Formula  Symmetry  Method  Remark  Energy of mixing from KNaGeAs2 and KNaSiAs2 in the Ima2 structure [meV/atom]
K4Na4Si3GeAs8  C2  GGA-PBEsol  doubtful: it includes the strain energy of another functional's geometry  0.512